Computed values

Compound & Space group & System & Theory & Computed band gap [eV] \\
\hline
Ca$_2$AuAs & #160 & on the lattice of Ba2AuAs & HSE06 & 1.4 \\
LaAuSe$_2$ & #58 & -4.5% biaxial strain in the (010) plane, other dimensions held & r²SCAN & 1.6 \\